DFT results

We ran r2SCAN meta-GGA on an O atom (bonded to 2 In and 2 Zn; to 1 In, 1 Ga and 1 Zn without the defect; 3.52 Å from the defect) at interstitial H (charge -1; as a hydroxyl; nearest metals In at 2.5 Å, In at 2.5 Å, In at 2.8 Å, Zn at 2.8 Å and In at 3.0 Å) in InGaZnO4 (amorphous, quench rate = 270 K/ps) (remark: such values missed their lab check; a learned potential made the glass; metals trap two of the electrons, and in HSE06 such forms are almost never as stable as charge +1; the sign means little, as η is near 1) and found that its NQCC C_Q for ¹⁷O is 1.63 MHz and its electric field gradient asymmetry parameter is 0.99.